When neutral vanadium on the niobium site in VNbN2 (Pmm2) (32-atom cell, from the pure elements) is calculated with DFT-PBE, the formation energy is -0.05 eV.
We ran DFT-PBE on Ge5C3 (P-43m) and found that its volume is 14.9 Å³/atom.
We ran DFT-PBEsol on the (110) surface of GdN (Fm-3m) (5.2 Å film) (remark: doubtful) and found that its density of states within about 0.2 eV of the Fermi level is 0.250 states/eV per atom and its spin polarisation near the Fermi level is 83.77 %.
When the (010) MoHfAs4 surface (Cm) (10.1 Å film) is calculated with DFT-PBE (remark: doubtful: it includes the strain energy of another functional's geometry), the surface energy is 1.39 J/m2.
We ran DFT-PBEsol on the (100) surface of NbMo5 (P2/m) (11.0 Å film) (remark: doubtful: it includes the strain energy of another functional's geometry) and found that its surface energy is 3.52 J/m2.
When an O_{N} center (next to 3 Ta and 3 W) in WTa3N4 (P-6m2) (6.25% O) is calculated with DFT-PBE, the density of states within about 0.4 eV of the Fermi level is 0.263 states/eV per atom.
We ran DFT-PBEsol on a film with its surfaces parallel to the (111) planes of cobalt metal (about 10 Å thick, with Pd for the outermost Co) and found that its theoretical band gap is 0.00 eV.
We ran DFT (LDA) on a film with its surfaces parallel to the (010) planes of KO3Cl (about 11 Å thick) and found that its electron affinity is 2.12 eV.